Calculated properties

Formula	Symmetry	System	Functional	Remark	Result
NaHfS2	P6_3/mmc	(0001) face, alternate slab termination	r2SCAN	-	specific surface energy 0.6 J/m^2
SnWO4	P213	-	PBEsol	-	net spin moment 0.0 μ_B/atom
LiAg3Te2	P2_1/c	-	r2SCAN	-	net spin moment 0.0 μ_B/atom
ordered ThCd0.5Zn0.5AsN	R3m	(11-20) face, against: TiO2	r²SCAN+rVV10	a learned potential puts a cut that couldn't be used 0.36 J/m² lower	IE (semilocal DFT) 3.95 eV; semi-local DFT electron affinity (EA) 3.15 eV